Computed values

helium–yttrium neutral-atom pair in isolation, most stable electronic state found
functional: scalar-relativistic r2SCAN
highest occupied orbital energy (3.5 Å apart): -3.18 eV

single Cu adatom on one layer of pseudomorphic Mo on W(110)
functional: r2SCAN+rVV10
remark: the added element's arrangement is assumed
distance to the nearest Mo atom (at the easiest hop's saddle): 2.48 Å
height above the clean surface's outermost atom (at the easiest hop's saddle): 2.02 Å
Bader charge (at the easiest hop's saddle): -0.24 e
magnitude of its Hirshfeld spin moment (at the easiest hop's saddle): 0.00 μB

first transition state in the aqueous cleavage of the Ge-O bond of Ge(OH)2F-OSiH3 (a cluster model of SiGe's oxide) by HCl, 3 further explicit waters, etchant at 1 mol/L, its parts already together, associative path; at this point: Ge-Cl forms
functional: ωB97M-V/SMD//B3LYP-D4
Ge-O Wiberg bond order (bond to the leaving group): 0.79
intrinsic atomic orbital charge on the central Ge: 1.84 e
intrinsic atomic orbital charge on the leaving O: -0.96 e
Ge-Cl Wiberg bond order (forming bond): 0.08

CHOH/Mo(111) adsorption system
functional: rev-vdW-DF2
shortest bond from adsorbate C to surface Mo: 2.20 Å
shortest bond from adsorbate O to surface Mo: 2.21 Å
C-H bond length within the adsorbate: 1.10 Å
C-O bond length within the adsorbate: 1.49 Å
O-H bond length within the adsorbate: 1.00 Å

indium- and phosphorus-doped TiO₂ anatase (1 In and 1 P in place of titanium in 8 formula units), lowest-energy configuration found, relaxed at zero stress, space group Cm, ideal anatase axes a ≤ b, single domain, clamped, 0 K
functional: r2SCAN+rVV10 with PBEsol's Born charges and ε∞
remark: this method missed its lab check; the cell is polar, so this may be a frozen ferroelectric's response
mean static permittivity: 30.3
static permittivity along a: 41.3
static permittivity along b: 32.0
static permittivity along c: 17.6

amorphous In-Ga-Zn-O (In:Ga:Zn = 4:2:3), O atom (neighbours Ga at 1.93 Å (which has 5 O), Zn at 2.01 Å (4 O), In at 2.17 Å (6 O), In at 2.28 Å (5 O); 2.52 Å from the defect) at an O vacancy holding two H (charge 0; as two H on metals; the missing O was bonded to 3 In and 1 Zn; nearest metals Zn at 2.1 Å, In at 2.2 Å, In at 2.3 Å, In at 2.5 Å and Zn at 3.1 Å)
functional: DFT-r2SCAN
remark: such values missed their lab check; a learned potential made the glass; the sign means little, as η is near 1
quadrupole coupling C_Q of ¹⁷O: 2.11 MHz
field-gradient asymmetry η: 0.94

amorphous HfO₂ surface with OH at an areal density of 6.7 nm⁻², surface Hf atom (bonded to 6 O, and to O of the adsorbate; 3.2 Å below the adsorbate-free surface's top heavy atom) beside intact adsorbed SiMe3(OMe), areal coverage of 0.84 per square nanometer
functional: r2SCAN+rVV10
remark: one small patch, and a learned potential made the glass
shortest bond length Hf-O: 2.01 Å
longest bond length Hf-O: 2.27 Å
bond length Hf-O (to the adsorbate): 2.39 Å

fluorinated monoclinic ZrO2(-111), with 18.0 F per nm², reaction Zr* + 4 F* + Ga(NMe2)3(g) → Zr vacancy + ZrF3(NMe2)(g) + GaF(NMe2)2(g) at a top Zr atom (originally bonded to already come out onto the surface, 6.4 Å from its site, and has 6 F), in a rebuilt form of the surface, 1.33 nm² cell
functional: r2SCAN+rVV10
remark: this method missed its lab check on which materials etch; the surface has many rebuilt forms, and lower ones may exist; the surface is metastable, as it has a lower form
overall reaction energy per atom removed: 2.92 eV